the reaction MoO(acac)2* → MoO(acac)* + acac* on Mo(110), acac: acetylacetonate | rev-vdW-DF2 (remark: the barrier may be far too high, as the path may not begin at the reactant's lowest pose) | Mo-O distance in the transition state (breaking bond) 2.65 Å | magnitude of the transition state's imaginary frequency (rigid slab) 14 cm-1 | net Bader charge on the adsorbate in the transition state -2.85 e | zero-point correction to the forward barrier 0.03 eV